{"compound": "Tl2HgGeS4", "space_group": "#121", "method": "r2SCAN", "ε_∞ (r2SCAN)": 7.54}
{"compound": "magnesium beryllium telluride Mg3Be2Te5", "space_group": "#36", "system": "gap: HSE06, wavelength: 589, thickness: 500", "method": "an independent-particle absorption spectrum with spin-orbit coupling (PBE, with HSE06's shift)", "SOC-corrected Abbe value": 12.5}
{"compound": "KAg2PS4", "space_group": "#121", "method": "r2SCAN+rVV10", "theoretical density [g cm⁻³]": 3.90, "energy relative to competing phases [meV/atom]": -22, "cohesive energy per atom [eV/atom]": 3.47}
{"compound": "lutetium bismuth selenide LuBiSe3", "space_group": "#62", "method": "r2SCAN+rVV10", "theoretical density [g cm⁻³]": 8.04, "cohesive energy per atom [eV/atom]": 4.22}
{"compound": "lithium manganese chromium fluoride LiMnCrF6", "space_group": "#163", "method": "r2SCAN+U", "theoretical minimum direct band gap [eV]": 4.21}
{"compound": "NaGaSeS", "space_group": "Cc", "method": "G0W0@r2SCAN, before the exciton", "theoretical fundamental gap from G0W0 without electron–hole interaction [eV]": 3.90}
{"compound": "magnesium gallium zirconium nitride MgGa2ZrN4", "space_group": "#164", "method": "HSE06", "theoretical minimum direct band gap [eV]": 2.33}
{"compound": "chromium tungsten nitride CrWN2", "space_group": "#187", "system": "spin polarisation off", "method": "r2SCAN", "formation energy [eV/atom]": -0.3}